Simulation summary

When the Σ19 (331)[1-10] symmetric tilt grain boundary in fcc Cu is calculated with DFT (PBEsol) (remark: not checked against measurements), the separation work is 2.87 J/m².

We ran optB88-vdW//rev-vdW-DF2 on the reaction CH2OH* → CH2* + OH* on Ru/Si-terminated CsCl-type RuSi(110) (remark: not checked against measurements) and found that its reaction energy for separately adsorbed reactants and products is -0.58 eV.

We ran DFT (r2SCAN) on P on Ta's site in Ta3N5 (Cmcm) (on the 8f site with 6 N neighbours at a mean 2.09 Å) (remark: this charge state isn't settled) and found that its distance between P and its nearest neighbor N in the +4 charge state is 1.61 Å, its phosphorus displacement from the lattice site in the +4 charge state is 0.73 Å, its distance between P and its nearest neighbor N in the +3 charge state is 1.61 Å, its phosphorus displacement from the lattice site in the +3 charge state is 0.61 Å, its distance between P and its nearest neighbor N in the 0 charge state is 1.65 Å and its phosphorus displacement from the lattice site in the 0 charge state is 0.28 Å.

When a C atom (in C12H34HfN4; bonded to 3 H and C; one of 4 alike) of reacted Hf(NEtMe)4 (turned into C12H34HfN4 (with H2 from the slab, on O)) on α-cristobalite SiO2(101) surface with 4.9 single silanol groups per nm² (coverage 0.61 per nm²) is calculated with r2SCAN ΔSCF on r2SCAN+rVV10 geometries (remark: its lab check passed, but had no case like this; other products may be lower), the C 1s XPS binding energy referred to the vacuum level of the surface before adsorption and calibrated to a single measured peak is 291.10 eV.